Simulation summary

Calculations on the carbon interstitial (C_i) in the vicinity of the SiO2–4H-SiC(1-100) interface (in a-SiO2, 1.0 Å from interface 2, bonded to 1 C + 3 Si for q = +2 and 1 C + 2 Si for q = -2) with TASK (remark: one site in one model; one charge is only metastable; not converged with the cell's size; its depth differs with its charge; the same calculation in HSE06 missed its lab check) yield a trap energy ET − EV for the -1/-2 transition, with EV of 4H-SiC of 3.28 eV.